Crystal	Symmetry	Case	Functional	Remark	Result
silicon	-	H-C pair (H(i)–C(Si)), charge 0, C3v symmetry, local vibrational mode: the 2nd highest of 4, a bend or wag of H across its bond to C, 2-fold degenerate	HSE06 at r2SCAN's lattice	-	harmonic mode frequency ω (64-site supercell, Brillouin zone sampled at one point) 952 cm^-1
amorphous SiO2 with 4.1 OH per nm²	-	gain peak (mostly the antisymmetric Si-O stretch of O bonded to two Si) in the infrared difference spectrum (after less before, reacting groups only, field normal to the surface, 20 cm-1 line width) of the step O-H* + Si(nPr)(OMe)3 → O-Si(nPr)(OMe)2* + MeOH, 1.5 nm² cell	r2SCAN+rVV10	such values missed their lab check in r2SCAN+rVV10; one small patch, and a learned potential made the glass; the product may have lower forms	band position (harmonic approximation) 1167 cm^-1
uncovered (0001) face of ruthenium	-	band of the C-N stretch of NH bonded to C and Ru (mixed with the bend of CH bonded to two C and Ru; one mode per cell) at the reacting site after the step aniline → NHPh* + H* (aniline dissociates at a bond to H), cell area 1.0 nm²	GGA-PBEsol	such values missed their lab check in r2SCAN+rVV10; the product may have lower forms	band position (harmonic approximation) 1236 cm^-1
monoclinic hafnia	P21/c, no. 14	C-C pair (CO–CO), charge -1, at a 4-fold site of O and a 3-fold site of O, C1 symmetry, local vibrational mode: the only one, mainly a stretch of C-C	RPBE at r2SCAN's lattice	its lab check passed, but had no case like this	harmonic wavenumber ν̃ 1082 cm^-1
one-third dissociated H2S monolayer on zinc-blende ZnS(110) (one molecule per surface Zn, fragments SH and H)	-	band of the S-H stretch of SH2 bonded to Zn (the 5th highest in wavenumber of 6 such; one mode per cell), cell area 1.2 nm²	rev-vdW-DF2	-	band position (harmonic approximation) 2164 cm^-1
H-covered 3C-SiC(001)-2×1	-	band of the bend of SiH bonded to two C and Si (the lower in wavenumber of 2 such; one mode per cell) at the reacting site before the step CH3(g) + H* → CH4(g) (at a surface Si atom), 1.5 nm² cell	r2SCAN+rVV10	less sure, as it couples to atoms that were held	band position (harmonic approximation) 657 cm^-1; harmonic freq. (deuterated, H → D) 503 cm^-1
monoclinic IGZO	P2/m, no. 10	O-H pair (O(i)–H(i)), Ga and Zn ordered in rows, charge +1, C1 symmetry, local vibrational mode: the highest of 4, mainly a stretch of O-H	r²SCAN	rough, as the stretch pulls hard on its neighbours	harmonic wavenumber ν̃ 3289 cm^-1; wavenumber ν̃ in the harmonic approximation for ²H on the defect's H site 2392 cm^-1; ¹⁸O-labelled mode wavenumber in the harmonic approximation (label replacing one ¹⁶O at 0.99 Å from the H of the defect) 3279 cm^-1
α-aluminum oxide	R-3c, no. 167	Ga-C pair (GaAl–CAl), charge +1, C1 symmetry, local vibrational mode: the 2nd highest of 3	r²SCAN	its lab check passed, but had no case like this	harmonic wavenumber ν̃ 1394 cm^-1; harmonic LVM frequency (defect carbon as ¹³C instead of ¹²C) 1353 cm^-1
β-Si3N4(0001) with 6.0 NH2/nm² and 6.0 NH/nm²	-	band of the bend of NH bonded to Hf and Si (mixed with the symmetric N-C stretch of CH3 bonded to N; one mode per cell) at the reacting site after the step N-H* + Hf(NMe2)4 → N-Hf(NMe2)3* + HNMe2, cell area 1.5 nm²	r2SCAN+rVV10	such values missed their lab check in r2SCAN+rVV10; the product may have lower forms	band position (harmonic approximation) 974 cm^-1
GaN(0001), with OH on three in four of the top Ga atoms and H2O on the rest	-	band of the bend of OH bonded to Ga (the lower in wavenumber of 2 such; 2 modes per cell), 1.0 nm² cell	rev-vdW-DF2	the slab has an unscreened polarization field	mean harmonic wavenumber weighted by IR intensity 874 cm^-1
gaseous RhClBr2	-	name: dibromochlororhodium	ωB97X-D3(BJ)	a ground state's spin is unsure	harmonic normal-mode frequency no. 1 of 6 counted from the lowest 73 cm^-1; harmonic normal-mode frequency no. 2 of 6 counted from the lowest 83 cm^-1; harmonic normal-mode frequency no. 3 of 6 counted from the lowest 90 cm^-1; harmonic normal-mode frequency no. 4 of 6 counted from the lowest 306 cm^-1; harmonic normal-mode frequency no. 5 of 6 counted from the lowest 323 cm^-1; harmonic normal-mode frequency no. 6 of 6 counted from the lowest 438 cm^-1
uncovered (111) face of copper	-	band of the symmetric C-H stretch of CH2 bonded to C and S (one mode per cell) at the reacting site after the step EtSH → SEt* + H* (EtSH dissociates at a bond to H), cell area 0.9 nm²	r2SCAN+rVV10	such values missed their lab check in r2SCAN+rVV10; the product may have lower forms	band position (harmonic approximation) 2975 cm^-1; 0→1 transition wavenumber (Morse oscillator estimate) 2843 cm^-1; harmonic freq. (deuterated, H → D) 2168 cm^-1
gaseous Cu(OH)⁺	-	doublet, cation of: hydroxocopper	ωB97X-D3(BJ)	-	harmonic normal-mode frequency no. 1 of 3 counted from the lowest 449 cm^-1; harmonic normal-mode frequency no. 2 of 3 counted from the lowest 583 cm^-1; harmonic normal-mode frequency no. 3 of 3 counted from the lowest 3702 cm^-1
gaseous HOF	-	name: hypofluorous acid	ωB97X-D3(BJ)	-	harmonic normal-mode frequency no. 1 of 3 counted from the lowest 1045 cm^-1; harmonic normal-mode frequency no. 2 of 3 counted from the lowest 1435 cm^-1; harmonic normal-mode frequency no. 3 of 3 counted from the lowest 3773 cm^-1
bixbyite indium(III) oxide	Ia-3, no. 206	Zn-C pair (ZnIn–CO), charge +3, C1 symmetry, local vibrational mode: the 2nd highest of 3	HSE06 at r2SCAN's lattice	its lab check passed, but had no case like this	harmonic wavenumber ν̃ 1365 cm^-1
gaseous SiFI	-	name: fluoroiodosilylene	ωB97X-D3(BJ)	-	harmonic normal-mode frequency no. 1 of 3 counted from the lowest 202 cm^-1; harmonic normal-mode frequency no. 2 of 3 counted from the lowest 389 cm^-1; harmonic normal-mode frequency no. 3 of 3 counted from the lowest 857 cm^-1
zinc-blende InP	F-43m	Be on In's site next to interstitial H, charge 0, C3v symmetry, local vibrational mode: the 5th highest of 7 found about its light atoms, in a phonon gap	r²SCAN	its lab check passed, but had no case like this; further local modes may be missing	harmonic wavenumber ν̃ 262 cm^-1
sinoite (disilicon dinitride oxide)	-	H-O pair (H(i)–O(N)), charge 0, C1 symmetry, local vibrational mode: the highest of 2, mainly a stretch of Si-H	RPBE at r2SCAN's lattice	-	harmonic wavenumber ν̃ 2360 cm^-1
monoclinic gallium(III) oxide	-	H-Ge pair (H(i)–Ge(Ga)), charge 0, at a 4-fold site of Ga, C1 symmetry, local vibrational mode: the highest of 3, mainly a stretch of Ge-H	HSE06 at r2SCAN's lattice	-	harmonic wavenumber ν̃ 2000 cm^-1